Calculations on an O atom (bonded to 1 In and 2 Ga; to 2 Ga and 1 Zn without the defect; 2.51 Å from the defect) at an O vacancy (charge 0; the missing O was bonded to 1 In, 1 Ga and 1 Zn; nearest metals Zn at 1.7 Å, Ga at 1.7 Å, In at 2.5 Å, Ga at 2.6 Å and In at 2.9 Å) in InGaZnO4 in the amorphous state with DFT-r2SCAN (remark: not checked against measurements; a learned potential made the glass; includes a lasting rearrangement of the glass; with the core hole its sign may differ) yield an initial-state O 1s binding-energy shift (relative to its element's mean in the defect-free film) of 0.60 eV and an initial-state O 1s binding-energy shift (relative to the same atom without the defect) of 0.32 eV.